Q: What does optB88-vdW//r2SCAN+rVV10 give for the reaction Ru(EtCp)(NC4H4) → C11H12NRu* + H* (by C-H scission, with the H going to the surface's N; Ru(EtCp)(NC4H4) = (ethylcyclopentadienyl)(pyrrolyl)ruthenium) on bare TiN(100) surface (supercell area of 1.16 nm²) (remark: r2SCAN+rVV10 missed its lab check on barriers; crowded by its periodic images)?
A: The ΔE‡ relative to the separated reactants is -0.56 eV.

Task: estimate the r2SCAN+rVV10 result for WF6 adsorbed on a full inhibitor layer of aniline (bound by aniline → C6H6N* + ½ H2; 2.7 per nm²) on W (110), bare (supercell area of 1.48 nm²) (remark: the adsorbed precursor is ionized, so this holds only at about one per cell).
Answer: nearest-neighbor distance from the molecule's F to inhibitor H 2.18 Å, height of the precursor's W relative to the undisturbed layer's topmost non-H atom 0.8 Å and total Bader charge of the adsorbed molecule -0.70 e

Task: estimate the rev-vdW-DF2//r2SCAN+rVV10 result for (1-ethyl-1,4-cyclohexadiene)(ethylbenzene)ruthenium adsorbed on dried a-SiO2 with strained, exposed Si sites and 1.4 free OH/nm² (supercell area of 1.45 nm²) (remark: not checked against measurements; a lower, reacted state exists; one patch of a glass that a learned potential made; the slab has a lower form).
Answer: non-dissociative adsorption energy (negative if bound) -0.87 eV

Task: estimate the optB88-vdW//r2SCAN+rVV10 result for the reaction [C6H6N]* + AlCl3 → Cl* + [C6H6N]AlCl2 at a full inhibitor layer of aniline (bound by aniline → C6H6N* + ½ H2; 5.4 per nm²) on Cu (111), bare (supercell area of 1.48 nm²) (remark: not checked against measurements; a lower path may exist; a surface atom is drawn up, over an unknown barrier; an inhibitor lifts off the surface, over an unknown barrier; from a constrained structure, not a true saddle; includes a rearrangement of the surface).
Answer: ΔE‡ relative to the separated reactants 1.62 eV and activation barrier from the adsorbed state 2.40 eV

Q: What does HSE06-D3(BJ)//r2SCAN+rVV10 give for the reaction Cl* + HfCp(NMe2)3 → NMe2* + Hf(C5H5)Cl(NMe2)2 (HfCp(NMe2)3 = (cyclopentadienyl)tris(dimethylamido)hafnium) on chlorinated (-111) face of monoclinic-phase HfO2 with 2.3 singly coordinated and 6.9 bridging Cl ligands per nm² (supercell area of 1.31 nm²) (remark: r2SCAN+rVV10 missed its lab check on barriers; includes the strain of a crowded layer)?
A: The activation barrier from the adsorbed state is 2.05 eV and the ΔE‡ relative to the separated reactants is 1.12 eV.

Q: What does r2SCAN+rVV10 give for the reaction Hf(NMe2)4 → Hf(NMe2)3* + NMe2* (Hf(NMe2)4 = tetrakis(dimethylamido)hafnium) at a full inhibitor layer of butanal (bound by butanal → C4H7O* + ½ H2; 5.4 per nm²) on bare Pt(111) (1.67 nm² cell) (remark: not checked against measurements; from a constrained structure, not a true saddle; the reference layer relaxed to a lower form)?
A: The ΔE‡ relative to the separated reactants is 2.79 eV, the activation barrier from the adsorbed state is 3.41 eV and the ETS(inhibited) − ETS(uninhibited), each at its best site is 6.17 eV.

Q: What does transition-state theory on rev-vdW-DF2//r2SCAN+rVV10 give for the reaction [C4H6O2]H* + RuO4 → [C4H6O2]ORuO2(OH)* at a full inhibitor layer of butanoic acid (bound by nPrCOOH → C4H7O2* + ½ H2; 6.3 per nm²) on Ru (0001), bare (supercell area 1.57 nm², p_gas = 10 Pa) (remark: not checked against measurements; an unconfirmed saddle; with estimated vibrations)?
A: The lg(k_rev/s⁻¹), T = 250 °C is -6.1 and the log10 of the reactive uptake coefficient at 250 °C is -11.3.

Task: estimate the transition-state theory on rev-vdW-DF2//r2SCAN+rVV10 result for the reaction Ta(NtBu)(NMe2)3 → Ta(NtBu)(NMe2)2* + NMe2* (Ta(NtBu)(NMe2)3 = (tert-butylimido)tris(dimethylamido)tantalum) at a full inhibitor layer of butanethiol (bound by BuSH → C4H9S* + ½ H2; 5.9 per nm²) on Mo (110), bare (supercell area 1.54 nm², p_gas = 10 Pa) (remark: not checked against measurements; from a constrained structure, not a true saddle; with estimated vibrations).
Answer: log k (base 10, k in s⁻¹) for the surface reaction from the adsorbed state at 250 °C -69.9